{"formula": "yttrium vanadium nitride (Y3V2N6)", "sg": "I4/mmm, no. 139", "xc": "PBEsol", "net spin moment [μB/atom]": 0.00}